1. NiSi [Pnma], As-H pair (As on Si's site and interstitial H), MnP type structure, 96-site supercell, 3.77 Å apart, sharing 1 host neighbour, H beside 3 Ni and 2 Si: r²SCAN nearest H–Ni separation 1.67 angstrom